* AuCuAl4 in I422, (100) surface, 12.3 Å film: PBE+D3 (remark: doubtful: it includes the strain energy of another functional's geometry) specific surface energy 1.53 J/m2
* Pt2SnSe6 in R-3, Sn_Se (q = 0), relative to the pure elements, supercell of 36 atoms: r2SCAN (remark: doubtful: it includes the strain energy of another functional's geometry) E_form 0.73 eV
* SnSi3 in R3m, P substituting for Si (next to 4 Si), 1 in 21: LDA (remark: doubtful: it includes the strain energy of another functional's geometry) substitutional energy 0.49 eV
* SbTaS2Se2 in P-6m2: PBE (remark: doubtful: it includes the strain energy of another functional's geometry) enthalpy of formation -0.29 eV per atom
* AlBN2 in P3m1, (11-20)-oriented surface, 10.0 Å thick layer: HSE06@PBE calculated direct gap Eg,dir 3.803 eV
* rock-salt LaTe in Fm-3m, (0 0 1)-oriented surface, 6.4 Å thick layer: PBEsol work function 3.22 eV
* hcp Li in P63/mmc, (0001) surface, 7.6 Å film: PBEsol (remark: doubtful: it includes the strain energy of another functional's geometry) specific surface energy 0.55 J/m2
* Zn4Cd6S6Te3Se in P1: PBEsol electron band mass 0.10 mₑ
* AlN, (10-10)-oriented surface, 13.5 Å thick layer: LDA E_vac − E_CBM 3.08 eV [measured: AlN (wurtzite, P63mc): electron affinity = 1.9 eV (298 K)]
* NbTaLi2O6 in R-3, (11-20)-oriented surface, 7.7 Å thick layer: r2SCAN+D3(BJ)-ATM specific surface energy 1.46 J/m2
* InLiTe2 in P3m1, (11-20)-oriented surface, 4.6 Å thick layer: PBE+D3(BJ) (remark: doubtful: it includes the strain energy of another functional's geometry) specific surface energy 0.34 J/m2
* GaBSb2 in R3m, Se_Sb (next to 3 B and 1 Ga), substitution level 1/14: PBE density of states within about 0.4 eV of the Fermi energy 0.152 states/eV per atom
* InTe in I4/mmm, P substituting for Te, under +1% of biaxial strain in the (001) plane, 12.5% P: LDA density of states within about 0.4 eV of the Fermi energy 0.356 states/eV per atom
* GeZrO4 in P21/m: WC calculated direct gap Eg,dir 3.694 eV
* cubic BiLi3 in Fm-3m: PBEsol0 calculated widest band gap in the vicinity of the Fermi level 1.460 eV, calculated ε(lowest unoccupied) − ε(highest occupied) 1.460 eV [measured: band gap = 0.7 eV (thermal gap)]
* Tl5CdLi6 in P3m1, Al_Li (site 6 of 6), dopant: Al, 4.17%: PBEsol density of states within about 0.4 eV of the Fermi energy 0.337 states/eV per atom
* NiAl3 in Cmmm, Pd substituting for Ni, 12.5% Pd: PBEsol density of states within about 0.4 eV of the Fermi energy 0.419 states/eV per atom
* In3Te4 in R-3m, sheet, 1 layer: LDA density of states within about 0.2 eV of the Fermi energy 0.194 states/eV per atom
* AlMoB MAB phase, (0 0 1)-oriented surface, 7.7 Å thick layer: r2SCAN+rVV10 work function 4.50 eV
* ScTa2NbRe2 in Cm: PBE enthalpy of formation -0.17 eV per atom
* Sr, (311) film, slab thickness of about 8 Å: HSE06 (remark: doubtful: this k-mesh is coarse for a metal) work function 2.47 eV
* BiTlCl4 in Cmmm, (0 1 0)-oriented surface, 20.2 Å thick layer: PBEsol average nearest-neighbor distance 2.767 Å, film thickness (nucleus to nucleus) 19.15 Å, shortest interatomic distance d_min 2.659 Å
* SnSiGe2 in R3m: optB86b-vdW (remark: doubtful: it includes the strain energy of another functional's geometry) enthalpy of formation 0.09 eV per atom
* HfY2SiO7 in Cm, (0 1 0)-oriented surface, 4.6 Å thick layer: PBE ionization potential 4.78 eV